Computed values

## orthorhombic GeSe(100) on top of cubic YPtSb(110)
r²SCAN+rVV10 with HSE06 band edges results
valence band discontinuity ΔE_v (positive if higher in GeSe): -1.01 eV
conduction band discontinuity ΔE_c (positive if higher in GeSe): -0.316 eV

## ZnTe/CdS0.375Se0.375Te0.25 on GaSb(110)
HSE06+SOC results
conduction band discontinuity ΔE_c (positive if higher in CdS0.375Se0.375Te0.25): -1.22 eV
valence band discontinuity ΔE_v (positive if higher in ZnTe): 0.575 eV
calculated bandgap of ZnTe: 1.95 eV
calculated bandgap of CdS0.375Se0.375Te0.25: 1.31 eV

## orthorhombic Ca2Ge(001) on top of tetragonal CuBSe2(110)
r²SCAN+rVV10 results
work of separation: 1.20 J/m2
shortest interatomic distance across the interface: 1.99 Å
dipole potential step across the interface: -1.54 eV

## rhombohedral CdCN2(01-12) on top of hexagonal CdS(10-10)
r²SCAN+rVV10 results
work of separation: 0.491 J/m2
shortest interatomic distance across the interface: 2.38 Å
dipole potential step across the interface: -0.829 eV

## tetragonal CuBSe2(110) on top of rhombohedral Bi2Se3(0001)
r²SCAN+rVV10 with HSE06 band edges results
valence band discontinuity ΔE_v (positive if higher in CuBSe2): 0.310 eV
conduction band discontinuity ΔE_c (positive if higher in CuBSe2): 2.43 eV

## In3Pt/a-Al2O3
DFT (r2SCAN) results
remark: a learned potential made the glass; this method failed a lab check: effective work function on HfO₂
effective metal work function: 3.96 eV

## hexagonal Li3N(10-10) on top of trigonal CaZn2P2(0001)
r²SCAN+rVV10 results
work of separation: 1.27 J/m2
shortest interatomic distance across the interface: 2.00 Å
dipole potential step across the interface: -1.41 eV

## hexagonal Be(0001)/cubic MgO(100) Schottky contact
r²SCAN+rVV10 with HSE06 band edges results
remark: this method failed a lab check: a barrier's change between two metals on one substrate
Schottky barrier height for electrons: 4.31 eV
Schottky barrier height for holes: 2.38 eV